First-principles data

* SnNiDy (#189): r2SCAN meta-GGA reflectivity (450 nm) 45 %, reflectivity (550 nm) 47 %, reflectivity (633 nm) 57 %, reflectivity (650 nm) 57 %
* Ag₃Y₂Ba (#123): r2SCAN meta-GGA unscreened Drude plasma energy 4.25 eV, minimum unscreened ħω_p over polarizations 2.66 eV, lowest plasmon energy 10.07 eV, quasi-static Q_LSPR (−ε1/ε2) at 633 nm 0.18, solar absorptance of an opaque sample 42 %, visible light transmission (VLT) through a 10 nm film 49 %
* Nb3ZnC2 (P63/mmc): r2SCAN meta-GGA mean atoms-in-molecules (AIM) basin volume for Nb 13.1 Å3, mean atoms-in-molecules (AIM) basin volume for Zn 18.7 Å3, mean atoms-in-molecules (AIM) basin volume for C 11.4 Å3
* Sr2MnPd3Sn4 (P-4m2): r2SCAN meta-GGA mean atoms-in-molecules (AIM) basin volume for Sr 19.8 Å3, mean atoms-in-molecules (AIM) basin volume for Mn 17.1 Å3, mean atoms-in-molecules (AIM) basin volume for Pd 24.8 Å3, mean atoms-in-molecules (AIM) basin volume for Sn 26.1 Å3
* Al₃AgSr (#63): r2SCAN meta-GGA electronic density of states at the Fermi level N(EF) 0.34 per eV per atom
* TiNi5Ga2 (I4/mmm): r2SCAN meta-GGA electronic density of states at the Fermi level N(EF) 0.28 per eV per atom
* WO₂F (#15): r2SCAN+U average partial charge on tungsten by Bader partitioning 2.99 e, average partial charge on oxygen by Bader partitioning -1.13 e, average partial charge on fluorine by Bader partitioning -0.73 e
* PbCdK₂ (#63): r2SCAN+SOC valence-band spin splitting Δv 0.00 meV, VB spin-splitting coefficient α 0.00 eV Å, spin splitting of the conduction band 0.00 meV, spin-splitting parameter α of the conduction band 0.00 eV Å
* Rh₄MgY₂Ge₃ (#115): r2SCAN meta-GGA reflectance dip wavelength 600 nm, reflectivity at the dip 48 %
* InZnCa₂ (#123): r2SCAN meta-GGA average volume per atom 26.6 Å^3/atom
* Ni₂YCaSi₄ (#38): r2SCAN meta-GGA second-order elastic constant C44 70.1 GPa, second-order elastic constant C55 89.0 GPa, second-order elastic constant C66 63.0 GPa
* TaPd2 (Immm): r2SCAN meta-GGA absorptive part ε2 of the interband dielectric function averaged from 800 to 2500 nm 22
* AuY₈As₃Te₄ (#166): r2SCAN+rVV10 PDOS(EF) of yttrium 4d orbitals per eV per atom of Y 0.69, PDOS(EF) of gold 5d orbitals per eV per atom of Au 0.038, PDOS(EF) of arsenic 4s orbitals per eV per atom of As 0.003, PDOS(EF) of arsenic 4p orbitals per eV per atom of As 0.073, PDOS(EF) of tellurium 5s orbitals per eV per atom of Te 0.005, PDOS(EF) of tellurium 5p orbitals per eV per atom of Te 0.071
* RuTa₂Hf (#71): r2SCAN meta-GGA heat of formation -0.36 eV/atom
* TlCd₃Ba₄ (#139): r2SCAN meta-GGA worst-axis ρ0λ 23.1 ×10⁻¹⁶ Ω m²
* AuMnZr₂ (#123): r2SCAN meta-GGA zz component of the Zr electric-field-gradient tensor in its principal axis system -0.30 ×10²¹ V/m², asymmetry parameter η of the Zr EFG tensor 0.00, magnitude of e²qQ/h at the Zr site 1.30 MHz, highest-frequency Zr NQR line 0.389 MHz, zz component of the Mn electric-field-gradient tensor in its principal axis system -1.01 ×10²¹ V/m², asymmetry parameter η of the Mn EFG tensor 0.00